According to HSE06 ΔSCF on r2SCAN+rVV10 geometries, a surface O atom (bonded to 3 Hf, and to Mo of the adsorbate; 1.6 Å below the adsorbate-free surface's top heavy atom) beside the adsorbed product of the step O-H* + O-MoO2Cl* → (O)2MoO2* + HCl (earlier: MoO2Cl2 binds at O-H and loses Cl as HCl) on hydroxylated monoclinic HfO2(-111), with 2.3 terminal OH and 2.3 bridging OH per nm² (coverage 0.76 per nm²) (remark: its lab check passed, but had no case like this; the product may have lower forms) has an O 1s binding energy (referenced to the vacuum level of the adsorbate-free surface, calibrated to one measured line) of 534.72 eV and a ΔBE(O 1s) vs. the substrate peak of -0.47 eV.